Simulation summary

With LDA on r²SCAN+rVV10 geometries, we obtain for an unsupported 6-cation-layer HfO2 (100) slab cleaved from the centrosymmetric orthorhombic Pbcn phase (indexed on a 4.9 × 5.7 × 5.2 Å cell, with 1 × (O replaced by NH) on each face per 30 Å² cell) (remark: not checked against measurements; it may have no barrier to the lower form; only metastable) a specific surface energy (mean of both faces, relative to the crystal and free NH3 and H2O at 0 K) of 2.84 J m⁻², an E_form referenced to monoclinic P21/c bulk and free molecular NH3 and H2O at 0 K of 1062.1 meV per cation and a reaction energy relative to the bare film per O replaced by NH, with NH3 consumed and H2O released (negative if favorable) of 1.323 eV.
Calculations on an unsupported 6-cation-layer Hf0.5Zr0.5O2 (100) slab cleaved from the centrosymmetric orthorhombic Pbcn phase (indexed on a 4.9 × 5.7 × 5.2 Å cell, Hf and Zr in alternate planes, with 1 HF taken up on each face per 30 Å² cell) with PBEsol on r²SCAN+rVV10 geometries (remark: not checked against measurements) yield a specific surface energy (mean of both faces, relative to the crystal and free HF at 0 K) of 0.57 J m⁻², an excess energy over the bulk monoclinic (P21/c) polymorph and free HF molecules at 0 K of 321.6 meV per cation and a bulk energy difference ΔE, parent phase minus monoclinic (P21/c) phase of 146.2 meV per cation.